DFT-PBE gives SrPbZrTiO$_{6}$ [F$\bar{4}$3m] a volume of 13 Å³ per atom.
PET-OMat-S (machine-learned potential) gives SnSi9C2 [Cm] (-2% uniaxial strain along [010]) a volume of 17 Å³ per atom.